Simulation summary

Within LDA, the (101̄0) surface plane of Ti in P6/mmm, No. 191 (5.1 Å film) is found to have a γ_surf of 2.5 J/m2. As measured, Ti (phase not stated) has a mean surface energy of 1.7 J/m² (high temperature, printed temperature unit doubtful).
Within PET-OMat-S (machine-learned potential), the (001) surface plane of RbFeS₂ in C2/c, No. 15 (4.8 Å film) is found to have a γ_surf of 0.4 J/m2.
The (010) surface plane of monoclinic HfO₂ in P2₁/c, No. 14 (7.8 Å film) was studied in SevenNet-0 (machine-learned potential), where its γ_surf equals 2.3 J/m2.
Within MACE-MPA-0+D3(BJ) (machine-learned potential), the (100) surface plane of SrCaTi₂O₆ in I4̄2m, No. 121 (8.2 Å film) is found to have a γ_surf of 1.3 J/m2.
Within Vashishta (force field), the (001) surface plane of α-cristobalite SiO₂ (8.9 Å film) is found to have a γ_surf of 0.3 J/m2. As measured, SiO2 (amorphous) has a mean surface energy of 0.259 J/m² (296 K, surface in air, HF solution calorimetry).
The (112̄0) surface plane of LiScTe₂ in R3m, No. 160 (9.2 Å film) was studied in SevenNet-0 (machine-learned potential), where its γ_surf equals 0.0 J/m2.
The (100) surface of Ni2GaSb in Pmn21 (5.4 Å film) was studied in GGA-PBEsol, where its γ_surf equals 1.4 J/m2.
Within r²SCAN, the (110) surface plane of B2 SiCo (5.9 Å film) (remark: doubtful: it includes the strain energy of another functional's geometry) is found to have a γ_surf of 1.3 J/m2.
The (010) surface plane of γ-AlH₃ (3.7 Å film) was studied in GGA-PBE (remark: doubtful: it includes the strain energy of another functional's geometry), where its γ_surf equals 0.4 J/m2.
The (100) surface of AlPS4 in I-4 (5.5 Å film) was studied in LDA (remark: doubtful: it includes the strain energy of another functional's geometry), where its γ_surf equals 0.2 J/m2.
The (0001) surface plane of ReFe₃ in P6₃/mmc, No. 194 (8.0 Å film) was studied in SevenNet-l3i5 (machine-learned potential), where its γ_surf equals 2.3 J/m2.
The (112̄0) surface plane of ZrWC₂ in P6̄m2, No. 187 (9.1 Å film) was studied in GGA-PBEsol, where its γ_surf equals 2.7 J/m2.
Within GGA-PBE, the (010) surface plane of Ta₂O₅ in Cmmm, No. 65 (13.1 Å film) is found to have a γ_surf of 0.6 J/m2.
Within PET-OMAD-S (machine-learned potential), the (010) surface of Ta5WC6 in Cmmm (20.1 Å film) is found to have a γ_surf of 1.5 J/m2.
The (001) surface of Mg2ZnO3 in Immm (18.1 Å film) was studied in GGA-PBEsol (remark: doubtful: it includes the strain energy of another functional's geometry), where its γ_surf equals 2.2 J/m2.
Within PET-OMAD-S (machine-learned potential), the (100) surface plane of W₃GeSi₅ in Fmm2, No. 42 (6.8 Å film) is found to have a γ_surf of 2.2 J/m2.